formula, space group, case, theory, vacuum work function [eV]
KBaBiUO7, Imma, (001) surface, r2SCAN meta-GGA, 4.87